Simulation summary

| formula | space group | method | mean atomic volume [Å^3/atom] |
|---|---|---|---|
| HfZrCSi | P4/mmm | SevenNet-0 (machine-learned potential) | 16.7 |